r²SCAN+rVV10 gives Ba3GeO (space group Imma, #74) an enthalpy of formation of -1.6 eV/atom.
PBEsol predicts that calcium peroxide (CaO2) (space group C2/c, #15) (+3% strain along the [010] axis, no transverse cell relaxation) has a static relative permittivity of 10.
r2SCAN predicts that Y2In3Ga3N8 (space group P3m1, #156) has an electron band mass of 0.16 mₑ.
B1WC predicts that MgCu2GeTe4 (space group I-42m) (+4.5% biaxial strain in the (001) plane, other dimensions held) has a calculated E_g of 0.7 eV.
mTASK predicts that SiGeO4 (space group P1, #1) (+0.5% equibiaxial strain in (100)) has a calculated E_g of 6.9 eV.
r2SCAN gives tetragonal magnesium hydride an a-axis lattice constant of 4.472 Å, a unit-cell parameter c of 2.989 Å, a volumetric mass density of 1.462 g/cm3, an average distance from each atom to its closest neighbor of 1.927 Å, a shortest Mg–neighbor distance in the first coordination shell of 1.927 Å and a first-shell Mg bond distance (max.) of 1.939 Å. Measurements on it find a = 4.52, c = 3.025 Å (β, rutile type) and a density of 1.45 g/cm³ (tetragonal, 298 K).
PBEsol predicts that InBi3Ta4O16 (space group P1, #1) has a one-third of the trace of the high-frequency dielectric tensor of 6.127 and an orientationally averaged refractive index in the long-wavelength limit of 2.475.
r2SCAN gives W2IrRh (space group Pmm2, #25) an electron-phonon coupling strength λ of 0.527 and a 300 K electron mean free path of 6.689 nm.
r2SCAN gives Pd2B (space group C2/m, #12) (lattice fixed to that of Ni2B) an electron-phonon coupling strength λ of 0.192 and a 300 K electron mean free path of 26.12 nm.
HSE06+BSE predicts that Sr2ZnO2Br2 (space group C2/m, #12) has a real part of the complex refractive index at 589 nm with excitonic effects of 2.055.
PBEsol predicts that CsKBi2O4 (space group C2, #5) has a static relative permittivity of 14.
PBEsol predicts that MgY3O (space group Pm-3m, #221) has a V/N of 22 Å3/atom.
r2SCAN gives Ru6AlSi (space group P4/mmm, #123) a lowest optical-branch frequency at the BZ center (negative for an imaginary mode) of -65.97 cm⁻¹.
PBEsol predicts that Ba2SrH3O3Br3 (space group R3, #146) (-1% [11-20] uniaxial strain) has a lowest optical-branch frequency at the BZ center (negative for an imaginary mode) of 36.77 cm⁻¹, a one-third of the trace of the high-frequency dielectric tensor of 3.343 and an orientationally averaged refractive index in the long-wavelength limit of 1.828.
PBEsol+SOC predicts that WPt2Al (space group P4/mmm, #123) has a calculated E_g of 0.0 eV.
evGW@r²SCAN predicts that TiRhAs (space group F-43m, #216) (+2% [111] uniaxial strain) has a calculated E_g of 1.3 eV.
r2SCAN gives Y2Zn6Sn (space group P-3m1, #164) a volumetric mass density of 6.828 g/cm3, an average distance from each atom to its closest neighbor of 2.686 Å, an a-axis lattice constant of 5.743 Å, a unit-cell parameter c of 5.864 Å and an average nearest-neighbor distance at the 6-coordinate Sn site of 2.750 Å.
PBEsol gives Rb2Sb2STe3 (space group P1, #1) a transverse elastic wave velocity in the polycrystal of 1.097 km/s and a θ_D^el of 108.1 K.
HISS predicts that Sr2ZnO2Cl2 (space group I4/mmm) has an electron band mass of 0.39 mₑ.
PBEsol predicts that Cs2K2ZnAs2 (space group R-3m, #166) has an electron band mass of 0.25 mₑ.
PBEsol+DMFT predicts that V3S2 (space group I4/mmm, #139) (pressure: 1.5 GPa) has a long-time d-shell moment in the paramagnet (maximum over sites) of 0.185 μB, a highest instantaneous on-site magnetic moment of the d electrons of 1.842 μB and an effective mass enhancement of 1.264.
LDA gives full-Heusler Co2MnSb (pressure: 1.5 GPa) a density of states within about 0.2 eV of the Fermi energy of 1.007 states/eV per atom, a ⟨v_F⟩ of 2.329 10⁵ m/s, a spin polarisation of the electronic states near the Fermi level of -52.64 % and a largest on-site spin moment of 3.266 μB.
PBEsol predicts that Mg2AgGaS4 (space group I-42m, #121) has a static relative permittivity of 8.
r2SCAN gives A-type Y2O3 (space group P-3m1) a static relative permittivity of 19. Experiment gives Y2O3 (Ia-3) a static permittivity of 15 (approximate value).
HSE06 gives TiCuGaAl (space group Pmmm, #47) (lattice fixed to that of HfCuGaAl) a density of states within about 0.2 eV of the Fermi energy of 0.341 states/eV per atom and a ⟨v_F⟩ of 5.961 10⁵ m/s.
PET-MAD-S 1.6 (machine-learned potential) predicts that RaCd2P2 (space group P-3m1, #164) has a lowest optical-branch frequency at the BZ center (negative for an imaginary mode) of 53.42 cm⁻¹.
ωB97X predicts that Na2SiSeO6 (space group R3, #146) (lattice fixed to that of Na2SiTeO6) has a calculated smallest valence-to-conduction band gap at the same k-point of 9.384 eV.
LDA gives ScNiAs (space group F-43m, #216) (lattice fixed to that of ScPdAs) a lowest optical-branch frequency at the BZ center (negative for an imaginary mode) of 158.3 cm⁻¹.
r²SCAN-L predicts that MgHfIrGa (space group F-43m, #216) has an enthalpy of formation of -0.6 eV/atom.
PBEsol gives cadmium diphosphide (CdP2) (space group I4122, #98) an incompressibility of 54 GPa.
MACE-MPA-0 (machine-learned potential) predicts that Sc2In2AlN5 (space group R-3m) has a lowest optical-branch frequency at the BZ center (negative for an imaginary mode) of 85.56 cm⁻¹.
r2SCAN predicts that Sr3Ga3Ge2SbO14 (space group P321, #150) (remark: without LO-TO splitting) has a maximum zone-center phonon frequency (no LO-TO splitting) of 834 cm⁻¹.